* (11-20)-oriented Sc7P3 surface [#186]: r2SCAN surface formation energy 1.41 J/m2
* (131)-oriented Mg3TeSe2 surface [#15]: r2SCAN surface formation energy 0.31 J/m2